First-principles data

## In2ScAlO6 (R3)
MACE-MPA-0 (machine-learned potential) results
formation energy per atom: -2.5 eV/atom

## AlCu(11-20) surface (P-6m2), 8.4 Å thick film
LDA results
surface energy: 1.5 J m⁻²

## In3PAsSb(010) surface (Imm2), 4.4 Å thick film
HSE03 results
ionization potential: 5.1 eV

## Al4Hf2C5 (R-3m), neutral O in an interstitial position (O_i), 33 atoms per supercell, pure elements as reference
PW91 results
remark: doubtful: it includes the strain energy of another functional's geometry
formation enthalpy: -0.9 eV